| formula | space group | theory | remark | lowest ω_opt(Γ) (< 0 if imaginary) [cm⁻¹] |
|---|---|---|---|---|
| tetragonal NbPdGa | No. 107 | PET-MAD-S 1.6 (machine-learned potential) | - | 118.8 |
| tetragonal CdZn2STe2 | No. 119 | PBEsol | - | 37.25 |
| hexagonal ordered In0.5Ga0.5S | No. 186 | PET-OMAD-S+D3(BJ) (machine-learned potential) | - | 25.35 |
| orthorhombic SrMg2Ag | No. 63 | PET-OMAD-S (machine-learned potential) | - | 61.18 |
| orthorhombic Mg6Pd5Sn | No. 71 | PET-OMAD-S (machine-learned potential) | doubtful: it relaxed to a cell whose proportions differ from the given one's by over 8% | 70.93 |
| ScHfRuCo | P4mm | MACE-MPA-0 (machine-learned potential) | - | 104.7 |
| tetragonal CaLa4Te5 | No. 139 | PBEsol | - | 25.22 |
| Pd7CuP2 | I4/mmm | PET-MAD-S 1.6 (machine-learned potential) | - | 57.18 |
| orthorhombic GaAl2PSb2 | No. 44 | PBEsol | - | 59.90 |
| Cd3HgSeTe3 | Cm | PBEsol | - | 22.79 |
| monoclinic Rb2CdZn2S4 | No. 12 | PET-OMat-S+D3(BJ) (machine-learned potential) | - | 40.15 |
| orthorhombic Ag7Al3 | No. 25 | PET-MAD-S 1.6 (machine-learned potential) | - | 28.23 |
| orthorhombic ordered Rb0.5Li0.5Br | No. 71 | PET-OMAD-S (machine-learned potential) | - | 14.35 |
| tetragonal Ag3CuAl2 | No. 99 | PET-OMAD-S (machine-learned potential) | - | 58.84 |
| tetragonal CoNi5 | No. 123 | PBEsol | - | 116.0 |
| cubic MgPd2Cu | No. 225 | PBEsol | - | 146.2 |